First-principles data

Formula	Symmetry	Method	Calculated band-gap energy [eV]
LaMnPtGe2	I-4m2	r²SCAN	0.00